LDA predicts that ordered Ge1.5Si1.5N4 (Imm2, orthorhombic) (-1.5% biaxial strain in the (001) plane) has an electron band mass of 0.36 m_e.